compound  symmetry  method  result
Cu3NiAl4Se8  P-4  r²SCAN  magnetic moment per atom 0.00 μ_B/atom
orthorhombic ScNb2Pd  Pmma  r²SCAN  formation enthalpy -0.41 eV per atom